DFT results

With phonons alone in r²SCAN, at 300 K, we obtain for NiPdSi2 [P21/m, #11] an electron MFP at 300 K from r²SCAN of 9.0 nm. Calculations on ZrRh2Cu [P4/mmm] with phonons alone in r²SCAN, at 300 K yield an electron MFP at 300 K from r²SCAN of 7.8 nm.